Calculated properties

GW (G0W0@r2SCAN) run on Ag6Si2O7 [P2/c] finished: theoretical lowest direct bandgap = 1.771 eV